| compound | symmetry | functional | result |
|---|---|---|---|
| MnCoNiIn | F-43m | DFT (r2SCAN) | shear modulus 74.7 GPa; Young's modulus 191 GPa; Poisson ratio 0.28; density 8.80 g/cm³; hydrostatic bulk modulus 145 GPa; universal anisotropy index 1.1 |
| TiV5W6 | Immm | DFT (r2SCAN) | absorption of a small sphere in water (400 to 700 nm) 11 μm²/μm³; absorption of a small sphere in water (700 to 1350 nm) 5.1 μm²/μm³ |